DFT results

With DFT (r2SCAN), we obtain for hexagonal RbSc₃Hf₂N₆ [P6₃/mmc] an atomic volume of 12.9 Å^3/atom.

With DFT (r2SCAN), we obtain for scrutinyite-type tin dioxide (021) a surface energy per unit area of 1.55 J m-2.

Calculations on tetragonal Pd₃Zn₁₀ [I-42m] with DFT (r2SCAN) yield a rigidity modulus of 50 GPa and a Young's modulus of 132 GPa.

Calculations on C49 titanium disilicide (101) [Cmcm] with DFT-PBEsol yield a WF of 4.23 eV. Experiment gives TiSi2 (Fddd) a work function of 3.95 eV.

With r²SCAN+rVV10, we obtain for SO2 [Aea2] a rigidity modulus of 6 GPa and a Young's modulus of 16 GPa.

With DFT (r2SCAN), we obtain for orthorhombic Mg₃Cu₃Ga₈ [Immm] a calculated electronic band gap of 0.00 eV.

Calculations on tetragonal RbMnZnAs₂ [P4₂/mmc] with the study of a magnetic slab (r²SCAN) yield a bulk-to-surface increase in magnetic moment Δμ of the most strongly magnetic species of -0.01 Bohr magnetons.

Calculations on monoclinic NdAc₇O₈Te₄ [P2₁/m] with DFT (r2SCAN) yield a density of 8.09 g cm⁻³ and a decomposition energy (negative if stable) of 5 meV per atom.

Calculations on tetragonal sodium tetrathiostannate (Na₄SnS₄) [P-42₁c] with r²SCAN+rVV10 yield a rigidity modulus of 12 GPa and a Young's modulus of 32 GPa.

Calculations on monoclinic Na₂HfTe₃ [C2/m] with r²SCAN+rVV10 yield an atomic volume of 29.2 Å^3/atom.

With r²SCAN+rVV10, we obtain for tetragonal Ba₂Ac₃O₂N₂H [I4/mmm] a density of 8.13 g cm⁻³, a cohesive energy of the solid of 5.09 eV atom⁻¹ and a density of states at the Fermi energy of 0.266 per eV per atom.

Calculations on tetragonal Ti₂Cu₂GeSi (111) [P4/nmm] with DFT (r2SCAN) yield a surface energy per unit area of 1.72 J m-2.

Calculations on trigonal Y₂In₄O₉ [P-3c1] with a search for hops corrected in HSE06 (with a learned potential, which alone relaxed some or all structures) yield a HSE06 migration barrier of interstitial Cu along the lowest-energy path of 1.11 eV.

Calculations on wurtzite-derived zinc titanium nitride with r²SCAN+rVV10 yield a density of 4.94 g cm⁻³, a decomposition energy (negative if stable) of -40 meV per atom and a cohesive energy of the solid of 5.15 eV atom⁻¹.

With r²SCAN+rVV10, we obtain for orthorhombic La₂SiO₄Se [Pbcm] a bulk modulus B_0 of 110 GPa.

With DFT (r2SCAN), we obtain for CsCl-type zirconium cobalt (211) a WF of 3.61 eV.

With DFT (r2SCAN), we obtain for orthorhombic CsCu₃O₄ [Cmmm] a largest site-resolved magnetic moment of 0.28 Bohr magnetons, a volume magnetization μ_0M of 0.00 T and a magnitude of the spin polarisation of the Fermi-level density of states of 0.00 %.

Calculations on triclinic In₂SiS₃ [P-1] with hybrid DFT (HSE06) yield a calculated electronic band gap of 1.80 eV.

Calculations on rhombohedral PaTi₃₀C₃₁ [R-3] with DFT (r2SCAN) yield a density of 5.26 g cm⁻³, a decomposition energy (negative if stable) of 37 meV per atom, a cohesive energy of the solid of 7.11 eV atom⁻¹ and a density of states at the Fermi energy of 0.15 per eV per atom.

Calculations on triclinic magnesium tungstate (MgWO₄) [P-1] with DFT (r2SCAN) yield a formation enthalpy of -2.60 eV atom⁻¹. Experiment gives MgWO4 (P2/c) a formation enthalpy of -345.2 kcal/mol (298 K).

With DFT (r2SCAN), we obtain for orthorhombic SrCu₂Si [Cmcm] a bulk modulus B_0 of 73 GPa.

Calculations on trigonal Ca₂₀PbHgSn₆As₆Se₁₈ [P31m] with hybrid DFT (HSE06) yield a calculated electronic band gap of 1.20 eV.

Calculations on SnAs2 [Pnnm] with DFT (r2SCAN) yield an atomic volume of 25.0 Å^3/atom.

Calculations on rhombohedral Sm₂Th₂UO₁₀ (0001) [R-3m] with DFT (r2SCAN) yield a surface energy per unit area of 0.93 J m-2.